DFT results

- near-interface V_O–F defect in the Al₂O₃/GaN(0001) stack, a-Al₂O₃/GaN(0001) Ga-face, interface 1, 4.8 Å into the a-Al₂O₃: HSE06 hybrid DFT (remark: one site in one model; not checked against measurements) energy gained by binding F, relative to interstitial F 5.2 Å into a-Al₂O₃, for EF at the GaN conduction-band edge 0.34 eV